Computed values

formula & symmetry & theory & formation energy [eV per atom] \\
\hline
C17H40N8O10 & C2 & r²SCAN+rVV10 & -0.49 \\
SnGa$_{2}$Ba$_{3}$Si & Imm2 & r2SCAN & -0.64 \\
CoNaHP$_{2}$O$_{7}$ & P1 & r²SCAN+U & -2.17 \\
GaAuSc$_{2}$ & P4/mmm & r2SCAN & -0.74 \\